[r2SCAN, for the best-conducting or the mean polarisation] tantalum silicide (Ta3Si2) in P4/mbm (remark: above a zero of ε1 at 1.37 eV that is too damped to count): energy of the lowest-lying plasmon mode for the most conducting or the mean polarization = 21.29 eV
[r2SCAN+rVV10, for the best-conducting or the mean polarisation] calcium yttrium selenide (CaY3Se4) in Cmmm: energy of the lowest-lying plasmon mode for the most conducting or the mean polarization = 2.40 eV
[r2SCAN, for the best-conducting or the mean polarisation] hafnium nickel silicide (HfNi2Si3) in I4/mmm (remark: above a zero of ε1 at 1.12 eV that is too damped to count): energy of the lowest-lying plasmon mode for the most conducting or the mean polarization = 19.95 eV
[PBEsol, for the best-conducting or the mean polarisation] barium osmium silicide (BaOsSi) in P4/nmm, wavelength: 633, thickness: 10 (remark: above a zero of ε1 at 0.43 eV that is too damped to count): energy of the lowest-lying plasmon mode for the most conducting or the mean polarization = 12.12 eV
[r2SCAN+rVV10, for the best-conducting or the mean polarisation] intermetallic Ti2Sn in P63/mmc (remark: above a zero of ε1 at 1.47 eV that is too damped to count): energy of the lowest-lying plasmon mode for the most conducting or the mean polarization = 16.61 eV
[r2SCAN, for the best-conducting or the mean polarisation] perovskite CaNbO3: energy of the lowest-lying plasmon mode for the most conducting or the mean polarization = 2.08 eV
[r2SCAN, for the best-conducting or the mean polarisation] Hf3AlC2 MAX phase, wavelength: 580, thickness: 10 (remark: above a zero of ε1 at 1.66 eV that is too damped to count): energy of the lowest-lying plasmon mode for the most conducting or the mean polarization = 17.93 eV
[r2SCAN+rVV10, for the best-conducting or the mean polarisation] PaSb2 in P4/nmm (remark: above a zero of ε1 at 0.82 eV that is too damped to count): energy of the lowest-lying plasmon mode for the most conducting or the mean polarization = 16.09 eV
[r2SCAN+rVV10, for the best-conducting or the mean polarisation] lithium yttrium telluride (LiY3Te4) in I4/mmm: energy of the lowest-lying plasmon mode for the most conducting or the mean polarization = 1.56 eV
[r2SCAN, for the best-conducting or the mean polarisation] yttrium nickel silicide (YNi3Si2) in C2/m (remark: above a zero of ε1 at 1.32 eV that is too damped to count): energy of the lowest-lying plasmon mode for the most conducting or the mean polarization = 17.61 eV
[r2SCAN, for the best-conducting or the mean polarisation] Ti5Al2C3 MAX phase (remark: above a zero of ε1 at 1.30 eV that is too damped to count): energy of the lowest-lying plasmon mode for the most conducting or the mean polarization = 16.71 eV
[r2SCAN, for the best-conducting or the mean polarisation] titanium molybdenum silicide (Ti2Mo4Si5) in Ibam (remark: above a zero of ε1 at 1.10 eV that is too damped to count): energy of the lowest-lying plasmon mode for the most conducting or the mean polarization = 20.91 eV
[r2SCAN+rVV10, for the best-conducting or the mean polarisation] B2 ScAl (remark: above a zero of ε1 at 0.62 eV that is too damped to count): energy of the lowest-lying plasmon mode for the most conducting or the mean polarization = 14.60 eV
[r2SCAN+rVV10, for the best-conducting or the mean polarisation] intermetallic HfNb2Mo in Immm (remark: above a zero of ε1 at 2.25 eV that is too damped to count): energy of the lowest-lying plasmon mode for the most conducting or the mean polarization = 10.53 eV
[r2SCAN, for the best-conducting or the mean polarisation] Ti8C3N4 in C2/m (remark: above a zero of ε1 at 2.30 eV that is too damped to count): energy of the lowest-lying plasmon mode for the most conducting or the mean polarization = 12.41 eV
[r2SCAN, for the best-conducting or the mean polarisation] intermetallic RhCuGa2 in Cmme (remark: above a zero of ε1 at 0.37 eV that is too damped to count): energy of the lowest-lying plasmon mode for the most conducting or the mean polarization = 16.27 eV
[r2SCAN, for the best-conducting or the mean polarisation] bismuth uranium nitride (BiU2N2) in I4/mmm (remark: above a zero of ε1 at 0.44 eV that is too damped to count): energy of the lowest-lying plasmon mode for the most conducting or the mean polarization = 16.38 eV
[r2SCAN, for the best-conducting or the mean polarisation] D019 Fe3Sn in P63/mmc (remark: above a zero of ε1 at 1.94 eV that is too damped to count): energy of the lowest-lying plasmon mode for the most conducting or the mean polarization = 16.40 eV
[r2SCAN, for the best-conducting or the mean polarisation] scandium titanium nitride (ScTiN) in Pmc21 (remark: above a zero of ε1 at 0.23 eV that is too damped to count): energy of the lowest-lying plasmon mode for the most conducting or the mean polarization = 14.53 eV
[r2SCAN, for the best-conducting or the mean polarisation] Ho2SBr2 in R-3m: energy of the lowest-lying plasmon mode for the most conducting or the mean polarization = 2.43 eV
[r2SCAN, for the best-conducting or the mean polarisation] magnesium scandium sulfide (MgSc2S3) in I4/mmm: energy of the lowest-lying plasmon mode for the most conducting or the mean polarization = 2.43 eV
[r2SCAN+rVV10, for the best-conducting or the mean polarisation] barium magnesium antimonide (BaMgSb2) in I4/mmm: energy of the lowest-lying plasmon mode for the most conducting or the mean polarization = 1.76 eV
[r2SCAN, for the best-conducting or the mean polarisation] LaGeSb in Cmcm (remark: above a zero of ε1 at 2.40 eV that is too damped to count): energy of the lowest-lying plasmon mode for the most conducting or the mean polarization = 14.36 eV
[r2SCAN, for the best-conducting or the mean polarisation] intermetallic ScTiNi2Sn2 in R3m (remark: above a zero of ε1 at 0.78 eV that is too damped to count): energy of the lowest-lying plasmon mode for the most conducting or the mean polarization = 14.94 eV